Computed values

crystal & symmetry & case & method & remark & principal ⁶⁹Ga hyperfine value (smallest in size) [MHz] & principal ⁶⁹Ga hyperfine value (middle in size) [MHz] & principal ⁶⁹Ga hyperfine value (largest in size) [MHz] \\
\hline
wurtzite GaN & P63mc & Sn on Ga's site next to a vacancy of Ga, charge +1, spin 3/2, about Cs symmetry, nucleus: Ga with 4 N at 1.93 to 1.95 Å, 3.91 Å from the atom with the most spin & DFT-HSE06 & the ground state is unsure; the isotropic part lacks core polarization & -29.6 & -32.3 & -33.3 \\
β-Ga$_2$O$_3$ & - & Ti–O complex (Ti$_{Ga}$–O$_{i}$), charge 0, spin 1/2, on the Ga site with 6 O at a mean 2.00 Å, about C1 symmetry, nucleus: Ga with 6 O at 1.88 to 2.14 Å, 3.35 Å from the atom with the most spin & DFT-HSE06 & this charge is never the stable one; the isotropic part lacks core polarization & -27.7 & -31.5 & -31.8 \\